Calculated properties

- Rb11O5I in C2/m, no. 12: r2SCAN+rVV10 atomic volume 29.0 Å3/atom